Formula  Symmetry  Theory  Mean plasma frequency [eV]
CoAl2  Fd-3m, #227  r2SCAN, from the Fermi surface  3.56
RuCuBe2  P4/mmm, #123  r2SCAN, from the Fermi surface  5.89
Ho2Rh3Ga  P-3m1, #164  r2SCAN, from the Fermi surface  2.98
U2ScNi9  R3m, #160  r2SCAN, from the Fermi surface  1.83
Ba2Ca3Al5Si5  P-6m2  r2SCAN, from the Fermi surface  3.32
Hf4SiC2  Cmcm, #63  r2SCAN, from the Fermi surface  3.50
Ni5Si3  P6_3/mcm, #193  r2SCAN, from the Fermi surface  3.59
BaFe2Al9  P6/mmm  r2SCAN, from the Fermi surface  2.46
Mn3GaAl2  Cmmm, #65  r2SCAN, from the Fermi surface  3.78
η2-CuAl  -  r2SCAN, from the Fermi surface  6.71
D022 VAl3  I4/mmm, #139  r2SCAN, from the Fermi surface  1.17
Sr2Cu5Al5  Amm2, #38  r2SCAN, from the Fermi surface  3.28
YSc3Ni4  P21/m  r2SCAN, from the Fermi surface  3.08
Fe3Co7  C2/m, #12  r2SCAN, from the Fermi surface  7.13
V4Mo3Al  Im-3m, #229  r2SCAN, from the Fermi surface  4.51
TiW8  R-3  r2SCAN, from the Fermi surface  6.00
Ni13Zn3  I4/mmm, #139  r2SCAN, from the Fermi surface  5.03
Sc3PtCu2  P-3m1, #164  r2SCAN, from the Fermi surface  4.27
MnCo6Al5  P-3m1, #164  r2SCAN, from the Fermi surface  2.74
Ir3Si  I4/mcm, #140  r2SCAN, from the Fermi surface  2.56
NdCu4Si2  Cmmm, #65  r2SCAN, from the Fermi surface  5.99
Li2MgAl5  I4/mmm, #139  r2SCAN, from the Fermi surface  7.79
ErIrSn  P-62m, #189  r2SCAN, from the Fermi surface  3.51
Co2VSi  Fm-3m  r2SCAN, from the Fermi surface  3.48